First-principles data

With HSE06, we obtain for the (001) surface of Ti2CrCN2 in Immm, no. 71 (13.3 Å film) a vacuum work function of 3.21 eV.
With HISS, we obtain for the (010) surface of Ti3C2O in C2/m, no. 12 (4.5 Å film) a vacuum work function of 3.23 eV.
Calculations on the (010) surface of LuWO4 in P2/c (5.5 Å film) with HSE06 yield a vacuum work function of 3.58 eV.
Calculations on the (010) surface of FeGeOS in P212121 (7.2 Å film) with LDA yield a vacuum work function of 4.97 eV.